Computed values

PBEsol on HSE06 geometries run on beta-trisilicon tetranitride, interstitial O adjacent to P substituting for Si, charge 0, spin 1/2, about Cs symmetry, nucleus: N with 2 Si at 1.72 Å, with the most spin finished: isotropic ¹⁴N hyperfine coupling a = 16.7 MHz, axial ¹⁴N hyperfine coupling b (A∥ = a + 2b) = 31.2 MHz, quadrupole coupling eQVzz/h of ¹⁴N = 4.30 MHz, net spin on the atom (in its Voronoi cell) = 0.660 electrons
DD-PBE0 on HSE06 geometries run on AlN (aluminium nitride), vacancy on the Al sublattice adjacent to O substituting for N, charge -1, spin 1/2, about C1 symmetry, nucleus: N with 3 Al at 1.80 Å, 3.45 Å from the atom with the most spin finished: isotropic ¹⁴N hyperfine coupling a = 3.78 MHz, axial ¹⁴N hyperfine coupling b (A∥ = a + 2b) = 2.62 MHz, quadrupole coupling eQVzz/h of ¹⁴N = -0.34 MHz, net spin on the atom (in its Voronoi cell) = 0.049 electrons
PBEsol on HSE06 geometries run on wurtzite GaN (space group P63mc), interstitial H next to interstitial N, charge +1, spin 1/2, about C1 symmetry, nucleus: N with 1 H at 1.03 Å, 1 N at 1.34 Å and 2 Ga at 1.97 to 1.99 Å, part of the defect, 1.34 Å from the atom with the most spin finished: isotropic ¹⁴N hyperfine coupling a = 1.66 MHz, axial ¹⁴N hyperfine coupling b (A∥ = a + 2b) = 10.9 MHz, quadrupole coupling eQVzz/h of ¹⁴N = 2.62 MHz, net spin on the atom (in its Voronoi cell) = 0.172 electrons
r2SCAN on HSE06 geometries run on Si2N2O (space group Cmc21), N on O's site next to interstitial H, charge -1, spin 1/2, about Cs symmetry, nucleus: N with 3 Si at 1.70 to 1.77 Å, 1.77 Å from the atom with the most spin, mean of 2 alike (remark: this charge is never the stable one; in a test radical the isotropic part was over 25% off the all-electron value) finished: isotropic ¹⁴N hyperfine coupling a = 23.8 MHz, axial ¹⁴N hyperfine coupling b (A∥ = a + 2b) = 1.28 MHz